First-principles data

PtAlIn$_{3}$Ga (I2$_{1}$2$_{1}$2$_{1}$, No. 24) was studied in r²SCAN, where its mean bond length at the In site for 10-fold coordination equals 3.032 angstrom.